r²SCAN+rVV10 predicts that a (001) slab of nickel iridium germanide NiIrGe$_{2}$ [P2$_{1}$/m] (spin-paired calculation) has a surface energy σ of 1.9 J/m^2.
When SiO2 (phase not stated) is measured, the mean surface energy is 0.287 J/m² (surface free energy in vacuo). r²SCAN predicts that SiO$_{2}$(01$\bar{1}$2) [R$\bar{3}$c] has a surface energy σ of 1.0 J/m^2.